Calculated properties

- rhombohedral lithium tantalum bismuth oxide (Li2TaBiO6) (space group #146), sheared by +4.5% between the [0001] and [11-20] axes: mTASK calculated direct band gap 2.562 eV
- tetragonal calcium indium selenide (CaIn2Se4) (space group #111): r2SCAN calculated direct band gap 1.652 eV
- monoclinic silver cadmium aluminum selenide (AgCd2AlSe4) (space group #8), -3% [100] uniaxial strain: r2SCAN calculated direct band gap 0.751 eV
- Ba4SSe3 (space group R-3m): HSE06 calculated direct band gap 3.123 eV, directionally averaged hole effective mass (harmonic mean) 0.533 m_e